r²SCAN run on La₂Rh₂Al (Cmce, orthorhombic) finished: interband imaginary permittivity ε″ at 3 eV = 15, interband imaginary permittivity ε″ at 5 eV = 7.1
r²SCAN run on MgPd5Au6 (Immm) finished: interband imaginary permittivity ε″ at 0.5 eV = 53, interband imaginary permittivity ε″ at 0.75 eV = 25, interband imaginary permittivity ε″ at 1 eV = 22, interband imaginary permittivity ε″ at 1.25 eV = 23, interband imaginary permittivity ε″ at 1.5 eV = 20, interband imaginary permittivity ε″ at 2 eV = 16